First-principles data

YCuAs2 (P4/nmm, no. 129) by r2SCAN meta-GGA → density of states within about 0.2 eV of the Fermi energy 0.228 states/eV per atom
WMo5 (P4/mmm, no. 123) by GGA-PBEsol → mean atomic volume 15.4 Å³/atom